DFT results

Sc2Si4O11 [P-1] (keeping the Al2Si4O11 lattice) was studied in r²SCAN+D3(BJ), where its lowest zone-center optical phonon frequency (negative if imaginary) equals -186.1 cm⁻¹.

Ca2Cu2BiAs [P-6m2] was studied in DFT (r2SCAN), where its lowest zone-center optical phonon frequency (negative if imaginary) equals 22.18 cm⁻¹.

Within hybrid DFT (HSE06), SrCd2SnSi [I4mm] is found to have a lowest zone-center optical phonon frequency (negative if imaginary) of -53.12 cm⁻¹.

Within DFT (PBEsol), InAl3As2Sb2 [R3m] (-3% biaxial strain in the (0001) plane) is found to have a lowest zone-center optical phonon frequency (negative if imaginary) of 36.98 cm⁻¹.

Within hybrid DFT (HSE06), BaNaAuF6 [C2] is found to have a lowest zone-center optical phonon frequency (negative if imaginary) of 32.63 cm⁻¹.

Within DFT (PBEsol), D019 Fe3Sn ([11-20], [0001] shear strain component = +1.8%) is found to have a lowest zone-center optical phonon frequency (negative if imaginary) of 108.3 cm⁻¹.

BaMoBiO6 [P312] (keeping the BaMoSbO6 lattice) was studied in hybrid DFT (HSE06), where its lowest zone-center optical phonon frequency (negative if imaginary) equals 36.08 cm⁻¹.

CsKGaInCl6 [R3] was studied in DFT (PBEsol), where its lowest zone-center optical phonon frequency (negative if imaginary) equals 37.64 cm⁻¹, its orientationally averaged electronic relative permittivity εr,∞ equals 4.099 and its long-wavelength index of refraction (isotropic average) equals 2.025.

SnSi4C5 [R3m] was studied in DFT (PBEsol), where its lowest zone-center optical phonon frequency (negative if imaginary) equals 99.50 cm⁻¹, its orientationally averaged electronic relative permittivity εr,∞ equals 7.590, its lattice thermal conductivity κ⊥ (normal to c) at room temperature equals 170.3 W/m·K and its long-wavelength index of refraction (isotropic average) equals 2.755.

Within DFT (PBEsol), HgCd3S2Te2 [P3m1] is found to have a lowest zone-center optical phonon frequency (negative if imaginary) of 18.94 cm⁻¹.

Within DFT (r2SCAN), Pb5Si3 [P-43m] is found to have a lowest zone-center optical phonon frequency (negative if imaginary) of 21.39 cm⁻¹.

In2Al2AsSb3 [P3m1] was studied in PET-OMAD-S (machine-learned potential), where its lowest zone-center optical phonon frequency (negative if imaginary) equals 30.72 cm⁻¹, its average lattice thermal conductivity at room temperature equals 8.539 W/m·K, its lattice thermal conductivity κ⊥ (normal to c) at room temperature equals 9.649 W/m·K, its c-axis lattice thermal conductivity at room temperature equals 6.321 W/m·K and its average κL at room temperature (isotopically pure) equals 8.591 W/m·K.

Within DFT (PBEsol), TaNbCo6Al4 [I4/mmm] (biaxially strained by -1.5% in the (001) plane) is found to have a lowest zone-center optical phonon frequency (negative if imaginary) of 105.0 cm⁻¹.

Within PET-OMat-S (machine-learned potential), Sr2Ni3P4 [P-4m2] is found to have a lowest zone-center optical phonon frequency (negative if imaginary) of 99.76 cm⁻¹.

Ca2MnO3 [P-3m1] was studied in DFT (r2SCAN), where its lowest zone-center optical phonon frequency (negative if imaginary) equals 106.5 cm⁻¹.

A15 V3Ir [Pm-3n] was studied in PET-OMAD-S (machine-learned potential), where its lowest zone-center optical phonon frequency (negative if imaginary) equals 130.7 cm⁻¹.

Cr5Al [P4/mmm] was studied in DFT (PBEsol) (remark: doubtful), where its lowest zone-center optical phonon frequency (negative if imaginary) equals 143.3 cm⁻¹.

germanium diiodide (GeI2) [P3m1] was studied in rVV10, where its lowest zone-center optical phonon frequency (negative if imaginary) equals 16.22 cm⁻¹.

Within DFT (PBEsol), WAgPtNi [I-4m2] is found to have a lowest zone-center optical phonon frequency (negative if imaginary) of 107.1 cm⁻¹, an e-ph resistivity at room temperature (I ∥ ab) of 28.55 micro-ohm cm, an e-ph resistivity at room temperature (I ∥ c) of 92.25 micro-ohm cm, an EPC constant λ of 0.433 and a 300 K electron mean free path of 3.462 nm.

InGaBAlP4 [Pm] (-2.4% [001] uniaxial strain) was studied in MACE-MPA-0 (machine-learned potential), where its lowest zone-center optical phonon frequency (negative if imaginary) equals 68.15 cm⁻¹.

Ga3B2As5 [Imm2] was studied in DFT (PBEsol), where its lowest zone-center optical phonon frequency (negative if imaginary) equals 65.52 cm⁻¹.

Ba3Al2MoO9 [P-3m1] (under 2 GPa pressure) was studied in hybrid DFT (HSE06), where its lowest zone-center optical phonon frequency (negative if imaginary) equals 83.87 cm⁻¹.

HfZr2Cu [P4/mmm] (biaxially strained by +0.8% in the (001) plane) was studied in DFT-LDA, where its lowest zone-center optical phonon frequency (negative if imaginary) equals 93.39 cm⁻¹.

Within SevenNet-l3i5 (machine-learned potential), Ba2NiTeO6 [Fm-3m] (remark: not the ground state) is found to have a lowest zone-center optical phonon frequency (negative if imaginary) of 106.2 cm⁻¹.

CsSbSTe [R3m] was studied in DFT-LDA, where its lowest zone-center optical phonon frequency (negative if imaginary) equals 48.00 cm⁻¹.

Within SevenNet-0 (machine-learned potential), Sr3In2O5Se [P4/mmm] is found to have a lowest zone-center optical phonon frequency (negative if imaginary) of -90.20 cm⁻¹.

SnGeSi6 [Cm] was studied in DFT (r2SCAN), where its lowest zone-center optical phonon frequency (negative if imaginary) equals 75.69 cm⁻¹.

Within DFT (PBEsol), TaAgZnIn [P4mm] is found to have a lowest zone-center optical phonon frequency (negative if imaginary) of 77.21 cm⁻¹.

Within optB86b-vdW, beryllium sulfide (BeS) [P-3m1] is found to have a lowest zone-center optical phonon frequency (negative if imaginary) of 162.0 cm⁻¹.

Cd4S3Te [R3m] was studied in DFT (r2SCAN), where its lowest zone-center optical phonon frequency (negative if imaginary) equals 24.75 cm⁻¹.

HZO (HfZrO4) [I-4m2] was studied in DFT (PBEsol), where its lowest zone-center optical phonon frequency (negative if imaginary) equals 127.0 cm⁻¹, its average lattice thermal conductivity at room temperature equals 14.10 W/m·K, its lattice thermal conductivity κ⊥ (normal to c) at room temperature equals 17.62 W/m·K, its c-axis lattice thermal conductivity at room temperature equals 7.075 W/m·K and its average κL at room temperature (isotopically pure) equals 14.20 W/m·K.

Within DFT (PBEsol), In4AsSb3 [Amm2] (remark: metallic, and in good metals electrons carry most of the heat; the lattice part leaves out scattering by electrons, so may be too high) is found to have a lowest zone-center optical phonon frequency (negative if imaginary) of 28.90 cm⁻¹, an average lattice thermal conductivity at room temperature of 8.968 W/m·K and an average κL at room temperature (isotopically pure) of 8.996 W/m·K.